formula; system; method; remark; result
reaction Rh(acac)(cod)* → Rh(cyclo[CCH2CH2CHCHCH2CH2CH])(acac)* + H* on Rh(211); acac: acetylacetonate, cod: 1,5-cyclooctadiene; rev-vdW-DF2; this method missed its lab check; "activation barrier relative to the adsorbed reactant 0.27 eV; transition-state energy relative to the gas-phase reactant -3.24 eV"
the reaction HCOOH* → COOH* + H* on Ir(111) precovered with 1.9 (MeCp) per nm²; 1.61 nm² cell; r2SCAN+rVV10//rev-vdW-DF2; the same calculation in rev-vdW-DF2 missed its lab check on clean surfaces' barriers; "activation barrier relative to the adsorbed reactant 0.32 eV; transition-state energy relative to the separately adsorbed products 1.31 eV"
AlCl2* → AlCl* + Cl* on η2-CuAl(001) (Al/Cu-terminated, axis convention b < c < a); -; optB88-vdW//rev-vdW-DF2; the same calculation in rev-vdW-DF2 missed its lab check; activation barrier relative to the adsorbed reactant 0.31 eV
dissociation of adsorbed PF2 into PF* and F* on Al-terminated NiAl(100); -; r2SCAN+rVV10//rev-vdW-DF2; "the same calculation in rev-vdW-DF2 missed its lab check; an adsorbate has partly split; further bonds break past the saddle"; activation barrier relative to the adsorbed reactant 0.05 eV
SiHCl3* → SiCl3* + H* on Si/Ti-terminated Ti5Si3(0001); -; optB88-vdW//rev-vdW-DF2; "the same calculation in rev-vdW-DF2 missed its lab check; the program warned about an electronic state; it probably has a faster way to split"; "activation barrier relative to the adsorbed reactant 0.33 eV; transition-state energy relative to the gas-phase reactant -2.24 eV"
elementary step HCHO(ads) → CH2(ads) + O(ads) on Mo(110) at a toluene precoverage of 1.1 nm⁻²; 1.75 nm² of surface per periodic cell; r2SCAN+rVV10//rev-vdW-DF2; the same calculation in rev-vdW-DF2 missed its lab check on clean surfaces' barriers; "activation barrier relative to the adsorbed reactant 0.45 eV; transition-state energy relative to the separately adsorbed products 2.11 eV"
AlH(CH3)2* → Al(CH3)2* + H* on I-precovered, Al-terminated Al3Ti(110) (6.4 I/nm²); 1.4 nm² of surface per periodic cell; RPBE//rev-vdW-DF2; "the surface itself rearranges; the layer rearranges into a lower form than its reference; an adsorbed state may be short-lived; the layer has a lower arrangement that the search missed; the barrier may be far too high, as the path may not begin at the reactant's lowest pose; counts from the reactant's rearranged layer; the top may be too high, as its layer is in a higher form than the reactant's"; activation barrier relative to the adsorbed reactant 0.51 eV
N2O* → NO* + N* step on ruthenium(0001) carrying 3.1 preadsorbed N,N'-dimethylacetamidinate (Me-amd) ligands per nm²; 1.59 nm² cell, Me-amd: N,N'-dimethylacetamidinate; rev-vdW-DF2; this method missed its lab check on clean surfaces' barriers; "activation barrier relative to the adsorbed reactant 0.20 eV; transition-state energy relative to the gas-phase reactant -1.04 eV"
the reaction Hf(NH3)Cp2Cl* → Hf(NH2)Cp2Cl* + H* on Hf/N-terminated HfN(100); -; r2SCAN+rVV10//rev-vdW-DF2; the same calculation in rev-vdW-DF2 missed its lab check; activation barrier relative to the adsorbed reactant 0.84 eV
the reaction SiCl* → Cl* + Si* on Si-terminated NiSi2(111) precovered with 15.6 Si per nm²; 1.15 nm² cell; optB88-vdW//rev-vdW-DF2; "the same calculation in rev-vdW-DF2 missed its lab check on clean surfaces' barriers; the surface itself rearranges; the barrier may be too high, as the path starts above the reactants' lowest state"; "activation barrier relative to the adsorbed reactant 1.12 eV; transition-state energy relative to the separately adsorbed products 0.94 eV"
HCl* → Cl* + H* step on Si-terminated TaSi2(10-12) carrying a preadsorbed chlorine density of 9.2 per nm²; 1.53 nm² of surface per periodic cell; optB88-vdW//rev-vdW-DF2; "the same calculation in rev-vdW-DF2 missed its lab check on clean surfaces' barriers; the surface itself rearranges; the layer has a lower arrangement that the search missed; the layer rearranges into a higher form than its reference, and a lower one may exist; may include a further rebuilding of the surface; the layer is metastable"; activation barrier relative to the adsorbed reactant 1.40 eV
CH4(ads) → CH3(ads) + H(ads) over CH3-precovered (7.7 per nm²) Al/Co-terminated CoAl(110); 0.91 nm² of surface per periodic cell; r2SCAN+rVV10//rev-vdW-DF2; "the same calculation in rev-vdW-DF2 missed its lab check on clean surfaces' barriers; the barrier may be too high, as the path starts above the reactants' lowest state; the program warned about an electronic state; the slab's lower magnetic state isn't used"; "activation barrier relative to the adsorbed reactant 1.30 eV; transition-state energy relative to the gas-phase reactant 1.15 eV; TS energy shift, covered minus clean surface, gas-referenced 0.77 eV"
AlH(CH3)2* → Al(CH3)2* + H* on Cl-precovered, Al-terminated Al3Ta(110) (8.6 Cl/nm²); 1.4 nm² of surface per periodic cell; RPBE//rev-vdW-DF2; "the surface itself rearranges; the layer rearranges into a lower form than its reference; the layer has a lower arrangement that the search missed; counts from the reactant's rearranged layer; may include a further rebuilding of the surface; the barrier may be too low, as DFT didn't follow the whole path; the reactant is unbound in this method, so this means little"; activation barrier relative to the adsorbed reactant 0.09 eV
dissociation of adsorbed CH2CHCH into CHCHCH* and H* on Al-terminated Ni2Al3(10-11); -; optB88-vdW//rev-vdW-DF2; the same calculation in rev-vdW-DF2 missed its lab check; activation barrier relative to the adsorbed reactant 1.07 eV
the reaction CH2NCH2* → CH2NCH* + H* on Pt(111); -; RPBE//rev-vdW-DF2; -; activation barrier relative to the adsorbed reactant 0.76 eV
reaction Sc(Me-amd)Cp2* → ScCp2* + Me-amd* on Al/Sc-terminated Al3Sc(111) precovered with 10.3 Sc per nm²; 2.03 nm² cell, Me-amd: N,N'-dimethylacetamidinate; optB88-vdW//rev-vdW-DF2; "the same calculation in rev-vdW-DF2 missed its lab check on clean surfaces' barriers; the program warned about an electronic state; an adsorbate's ring lies on the surface, and has nearly left its metal; an adsorbed state may be short-lived; it may split as it lands; the barrier may be far too high, as the path may not begin at the reactant's lowest pose"; activation barrier relative to the adsorbed reactant 1.11 eV